Calculations on the etch step (*CH2)(*O)2SiF + HF(g) + H2O(g) → (*O)2SiF2 + *CH3 + H2O(g) (HF breaking the Si-C back bond, with H2O as the proton's relay; CH2 in place of one of the site's O neighbours) on SiO₂(101) (α-cristobalite) with a surface hydroxyl density of 4.9 nm⁻² in the form of single silanols (1.63 nm² cell) with r2SCAN+rVV10 yield a qTS(Si) of the reacting atom (Bader) of 3.32 e, a qTS(C) of the reacting atom (Bader) of -1.38 e, a qTS(F) of the reacting atom (Bader) of -0.87 e and a qTS(O) of the reacting atom (Bader) of -1.16 e. With r2SCAN+rVV10, we obtain for the reaction [C4H11N]* + MoCl5 → [C4H11N]·MoCl5 at a full inhibitor layer of butylamine (bound by BuNH2 → C4H11N*; 1.7 per nm²) on amorphous Si₃N₄ with surface densities of 4.3 NH₂ and 4.3 NH per nm² (1.16 nm² cell) (remark: an unconfirmed saddle; one patch of a glass that a learned potential made; the slab has a lower form) a Bader atomic charge of the Si atom taking part in the reaction, at the transition state of 3.19 e, a Bader atomic charge of the N atom taking part in the reaction, at the transition state of -1.20 e and a Bader atomic charge of the Mo atom taking part in the reaction, at the transition state of 1.93 e.